Computed values

crystal & space group & theory & surface energy [J/m²] \\
\hline
(100) orthorhombic Mg₇Tl₅ surface & Cmmm & r²SCAN+rVV10 & 0.60 \\